Simulation summary

| compound | symmetry | system | functional | remark | result |
|---|---|---|---|---|---|
| monoclinic Ba2LaZrO6 | C2/m | neutral antisite La on the Ba sublattice, 30-atom host supercell | r2SCAN | - | average DOS within approximately ±0.4 eV of the Fermi level 0.846 states/eV per atom |
| Mg2Th | Fd-3m | neutral B interstitial, 24-atom cell | MS-PBEl | - | average DOS within approximately ±0.4 eV of the Fermi level 0.898 states/eV per atom |
| α-Ta5Si3 | I4/mcm | - | BEEF-vdW | - | average DOS within approximately ±0.4 eV of the Fermi level 0.379 states/eV per atom |
| orthorhombic MnPd4CuNi3 | Fmm2 | - | PBEsol | doubtful: the average over energy may be far from the value at the Fermi level itself, and can even change the other way | average DOS within approximately ±0.4 eV of the Fermi level 1.237 states/eV per atom; DOS spin polarization near EF -16.88 % |
| LaMn4Al8 | C2/m | Pb substituting for Al (10-fold site), 1 in 16 | LDA | not the ground state | average DOS within approximately ±0.4 eV of the Fermi level 0.641 states/eV per atom; DOS spin polarization near EF -40.64 %; net spin magnetic moment per cell 20 μB; maximum local spin moment 2.842 μB |
| Hf5Ti2C3N4 | R3m | Ge substituting for C (next to 3 Hf and 3 Ti), 11.1% Ge | r2SCAN | doubtful: the average over energy may be far from the value at the Fermi level itself, and can even change the other way | average DOS within approximately ±0.4 eV of the Fermi level 0.269 states/eV per atom |
| tetragonal SrPdAgGe2 | I-4m2 | Pd-site Co, sublattice concentration 1/5 | r2SCAN+rVV10 | - | average DOS within approximately ±0.4 eV of the Fermi level 0.429 states/eV per atom; DOS spin polarization near EF -4.76 %; net spin magnetic moment per cell 1.756 μB; maximum local spin moment 1.851 μB |
| monoclinic TiV2Nb2Cr2 | C2/m | - | LDA | - | average DOS within approximately ±0.4 eV of the Fermi level 1.167 states/eV per atom |
| Ba4In2O | P21/m | C substituting for O, 1 in 4 | r2SCAN | - | average DOS within approximately ±0.4 eV of the Fermi level 0.739 states/eV per atom |
| La2Zn3Ge | Pmm2 | Cd substituting for Zn (next to 2 Ge and 1 Zn), 1 in 12 | r2SCAN | - | average DOS within approximately ±0.4 eV of the Fermi level 0.759 states/eV per atom |
| Ta2WMoSe8 | P3m1 | - | rVV10 | - | average DOS within approximately ±0.4 eV of the Fermi level 0.380 states/eV per atom |
| orthorhombic Ti2Ta2CoAl7 | Imm2 | neutral H in an interstitial position, 24-atom host supercell | HISS | - | average DOS within approximately ±0.4 eV of the Fermi level 0.318 states/eV per atom; DOS spin polarization near EF -2.58 %; net spin magnetic moment per cell 3.721 μB; maximum local spin moment 1.923 μB |
| monoclinic MgPt5Ag2 | C2/m | neutral B in an interstitial position, 32-atom host supercell | HSE06 | - | average DOS within approximately ±0.4 eV of the Fermi level 0.459 states/eV per atom |
| hexagonal Y10Sn3As3 | P-62m | - | r2SCAN | - | average DOS within approximately ±0.4 eV of the Fermi level 0.655 states/eV per atom |
| Y2Fe3Al | P63/mmc | - | HSE06 | doubtful: the cells may be in different spin or electronic states, so their differences needn't come from the stated change | average DOS within approximately ±0.4 eV of the Fermi level 0.569 states/eV per atom; DOS spin polarization near EF -28.10 %; maximum local spin moment 2.810 μB |
| trigonal TaNb2N3 | P-3m1 | - | LDA | - | average DOS within approximately ±0.4 eV of the Fermi level 0.210 states/eV per atom |
| A15 Nb3Sn | Pm-3n | Nb-site Li, sublattice concentration 1/24 | r2SCAN | - | average DOS within approximately ±0.4 eV of the Fermi level 0.932 states/eV per atom |
| B11 TiAu | P4/nmm | Ti-site Zn, sublattice concentration 1/16 | r2SCAN+rVV10 | - | average DOS within approximately ±0.4 eV of the Fermi level 0.606 states/eV per atom |
| tetragonal AgAl5 | P4/mmm | neutral Al-site vacancy (site 3 of 3), 24-atom host supercell | r2SCAN | - | average DOS within approximately ±0.4 eV of the Fermi level 0.371 states/eV per atom |
| hexagonal Hf3Cu2Zn3 | P-62m | neutral Xe in an interstitial position, 24-atom host supercell | HISS | - | average DOS within approximately ±0.4 eV of the Fermi level 0.404 states/eV per atom |
| monoclinic Zr3Pd3Zn2Al | Cm | Zn-site Cu, sublattice concentration 1/12 | PBEsol | - | average DOS within approximately ±0.4 eV of the Fermi level 0.680 states/eV per atom |
| cubic Cr23C6 | Fm-3m | Cr-site Ga (4-fold site), sublattice concentration 1/23 | mBEEF | - | average DOS within approximately ±0.4 eV of the Fermi level 0.812 states/eV per atom |
| hexagonal MgCo6SbAs3 | P-6m2 | neutral Co-site vacancy (4-fold site), 33-atom host supercell | HSE06 | - | average DOS within approximately ±0.4 eV of the Fermi level 0.213 states/eV per atom; DOS spin polarization near EF 36.66 %; net spin magnetic moment per cell 19.02 μB; maximum local spin moment 1.686 μB |
| trigonal Nb6C5N | P-31m | - | PBEsol | - | average DOS within approximately ±0.4 eV of the Fermi level 0.428 states/eV per atom; modulus of rigidity (Hill average) 143.9 GPa; Hill-averaged Young's modulus 375.4 GPa; elastic constant C11 570.1 GPa; elastic constant C12 182.8 GPa; elastic constant C13 194.3 GPa |
| Sc2Pd5Al | Pbam | Cd substituting for Pd (next to 2 Al, 7 Pd and 4 Sc), 1 in 20 | PBEsol | - | average DOS within approximately ±0.4 eV of the Fermi level 0.547 states/eV per atom |
| Y3Ni8Ag | Cm | - | r2SCAN | - | average DOS within approximately ±0.4 eV of the Fermi level 0.800 states/eV per atom |
| cubic CaYAgIn | F-43m | neutral Ag-site vacancy, 32-atom host supercell | r2SCAN | - | average DOS within approximately ±0.4 eV of the Fermi level 0.513 states/eV per atom |
| trigonal Mg3Y3AuCu2 | P31m | neutral Cu-site vacancy, 27-atom host supercell | PBEsol | - | average DOS within approximately ±0.4 eV of the Fermi level 0.828 states/eV per atom |
| hexagonal ZrRh6Ge4 | P-6m2 | neutral Rh-site vacancy (5-fold site), 33-atom host supercell | HSE06 | - | average DOS within approximately ±0.4 eV of the Fermi level 0.298 states/eV per atom |
| orthorhombic Sc4BiSe3 | Pmmm | neutral Se-site vacancy (site 1 of 2), 32-atom host supercell | HSE06 | - | average DOS within approximately ±0.4 eV of the Fermi level 0.487 states/eV per atom |
| tetragonal YRuIn5 | P4/mmm | neutral Y-site vacancy, 28-atom host supercell | PBEsol | - | average DOS within approximately ±0.4 eV of the Fermi level 0.491 states/eV per atom |
| tetragonal Sr8BiSb5 | I-4 | neutral O in an interstitial position, 28-atom host supercell | HSE06 | - | average DOS within approximately ±0.4 eV of the Fermi level 0.467 states/eV per atom |